Computed values

DD-RSH-CAM gives Gd_B in h-boron nitride a closest gadolinium–nitrogen distance, charge state -1 of 2.14 angstrom and a Gd off-site displacement, q = -1 of 1.12 angstrom.